| formula | space group | system | method | remark | direct multiphonon hole capture cross-section at 300 K, charge state 0 [cm²] | direct multiphonon hole capture cross-section at 150 K, charge state 0 [cm²] | direct multiphonon hole capture cross-section at 450 K, charge state 0 [cm²] | direct multiphonon rate coefficient for hole capture at T = 300 K into the defect with initial charge q = 0 [cm³/s] | apparent activation energy E<sub>σ</sub> for hole capture at charge 0, from the cross-section near 300 K [eV] |
|---|---|---|---|---|---|---|---|---|---|
| InGaZnO4 | P2/m | Ga on Zn's site next to Zn on Ga's site, with its cations ordered, net spin 1 μB at charge +1 and 0 μB at charge 0, in a metastable form at charge +1 | HSE06 + one-dimensional multiphonon theory | from an extrapolated curve; such values missed their lab check badly, and real capture can be far faster | 1.7e-16 | 2.8e-17 | 4e-16 | 1.4e-09 | 0.06 |